Computed values

1. Cu2ZnSnO4 (C2/m), V_Zn^{×} center, simulation box of 32 atoms: PBEsol calculated largest eigenvalue gap in the neighborhood of the Fermi level 0.703 eV, calculated HOMO-LUMO gap 0.000 eV
2. In6TeS3Se2 (Cm), sheet, 2 layers: r2SCAN+D3(BJ) calculated bandgap energy 1.5 eV
3. In4AlAs3Sb2 (R3m), (11-20) surface, 6.5 Å film: HSE12 (remark: doubtful: this k-mesh is coarse for a metal) EA 4.3 eV
4. ZrNbSi (Pnma), (010) surface, 5.4 Å film: PBEsol density of states within about 0.2 eV of the Fermi energy 0.967 states/eV per atom
5. La6GeTe3S2(010) surface (C2/m), 19.3-Å-thick slab: LDA density of states within about 0.2 eV of the Fermi energy 0.475 states/eV per atom
6. InAl4N2P3 (R3m): r2SCAN+rVV10 average volume per atom 17 Å^3/atom
7. Zr2MoGe2 (P4/mbm): PET-OMat-S (machine-learned potential) second-order elastic constant C44 108.9 GPa, highest Γ-point phonon frequency of the simulation cell 285.2 cm⁻¹, Hill-averaged Poisson ratio 0.241, vL (polycrystal) 5.875 km/s, polycrystalline transverse sound velocity 3.432 km/s, θD from elastic constants 432.1 K
8. YHf4Ru5 (P4/mmm), (110) surface, 6.9 Å film: HSE03 workfunction 4.3 eV
9. IrCoPbO6 (P-31m): MS1 density of states within about 0.4 eV of the Fermi energy 0.587 states/eV per atom, spin polarization around the Fermi energy -15.92 %, largest single-site spin moment (m_max) 0.264 μ_B
10. CaMgGe4O10 (Pmc2_1): rigid-ion Morse (force field) Hill shear modulus 77.37 GPa, VRH Young's modulus 201.2 GPa, highest Γ-point phonon frequency of the simulation cell 939.2 cm⁻¹, enthalpy of mixing ΔH_mix from the Pbam end members CaGe2O5 and MgGe2O5 4.822 meV per atom, Hill-averaged Poisson ratio 0.301, vL (polycrystal) 7.379 km/s
11. LiZnCl3, V_Li^{×} center in a sheet, vs. pure elements, 40 atoms/cell: SevenNet-0 (machine-learned potential) ΔEf 3.6 eV
12. Ga3AlN4 (R3m), Al_Ga^{×} center (site 2 of 3), vs. pure elements, 32 atoms/cell: PBEsol ΔEf -1.7 eV